First-principles data

Compound; Space group; Theory; Unscreened Drude ħω_p [eV]; First (lowest) plasmon energy [eV]; Solar absorptance of an opaque sample [%]; Daylight transmittance of a 10 nm film [%]; Average interband dielectric loss factor ε″ over the 800–2500 nm band
Hf2CoZn; P4/mmm; r²SCAN; 3.12; 16.08; 48; 24; 20